Calculated properties

| Formula | Space group | Method | Theoretical band gap with spin-orbit coupling [eV] |
|---|---|---|---|
| Pd5Au2Te | I4/mmm | r²SCAN | 0.00 |